According to r²SCAN with HSE06 band edges, the chromium interstitial (Cr_i) in B-tantalum pentoxide (C2/c) has a ZPL position for electron capture by a center of charge +4 of 3.32 eV, a reorganization energy for electron capture by the q = +4 defect of 1.09 eV, a mean phonon energy of the q → q − 1 electron-capture transition with q = +4 of 73 meV, a PL band maximum ħω_max for radiative capture of a CBM electron in charge state +4 of 2.22 eV and a FWHM at 300 K of the luminescence from electron capture by a centre of charge +4 of 0.71 eV.